Calculated properties

We ran hybrid DFT (HSE06) on N on O's site next to Y on Al's site in alpha-Al2O3 (R-3c) (charge 0, spin 1/2, about C1 symmetry, nucleus: O with 4 Al at 1.86 to 1.98 Å, 2.63 Å from the atom with the most spin) and found that its isotropic ¹⁷O hyperfine coupling a is -13.1 MHz, its axial ¹⁷O hyperfine coupling b (A∥ = a + 2b) is -5.48 MHz, its quadrupole coupling eQVzz/h of ¹⁷O is 2.28 MHz, its field-gradient asymmetry η is 0.45, its net spin on the atom (in its Voronoi cell) is 0.031 electrons and its net s spin on the atom (in its PAW sphere) is 0.002 electrons.
We ran r2SCAN on HSE06 geometries on Al on Hf's site next to N on O's site in HfO2 (Pca21) (charge +1, spin 1/2, on the O site with 3 Hf at a mean 2.10 Å, about C1 symmetry, nucleus: O with 3 Hf at 2.03 to 2.13 Å, 2.59 Å from the atom with the most spin) (remark: the electron may be partly the host's own; in a test radical the isotropic part was over 25% off the all-electron value) and found that its isotropic ¹⁷O hyperfine coupling a is -11.8 MHz and its axial ¹⁷O hyperfine coupling b (A∥ = a + 2b) is -5.97 MHz.